DFT results

Calculations on Li2BrClF8 in #81 with TASK (remark: doubtful) yield an electron effective mass of 8.08 m_e.
With HSE06, we obtain for Ga2PdNiTi2 in #187 (pressurized to 12 GPa) (remark: without LO-TO splitting) a highest zone-center phonon of 357 cm-1.
Calculations on YCoBN in P4/nmm with r2SCAN yield a formation energy of -1.2 eV/atom.
With rVV10, we obtain for TlVOBr3Cl in P1 a hole mass (harmonic mean over directions) of 0.550 m_e, a shear modulus (Hill average) of 11.82 GPa, a Young's modulus (Hill average) of 29.84 GPa and a Poisson's ratio (Hill average) of 0.262.